Within DFT (PBEsol), the band of the umbrella of CH3 bonded to N (one mode per cell) at the reacting site after the step Si-H* + Hf(NEtMe)4 → Si-NEtMe* + HfH(NEtMe)3 on Si(100)-(2×1), with one H on each dimer atom (1.2 nm² cell) (remark: not checked against measurements; the product may have lower forms) is found to have an IR intensity per cell from the dynamic dipole normal to the surface of 0.5 km/mol.